Simulation summary

| compound | case | theory | E_strained − E_unstrained [meV atom⁻¹] | average in-plane stress (tensile positive) [N/m] |
|---|---|---|---|---|
| HfMoTe₄ | nanosheet, under an in-plane biaxial strain of +1.6% | CHGNet 0.3.0 (machine-learned potential) | 2.124 | 0.548 |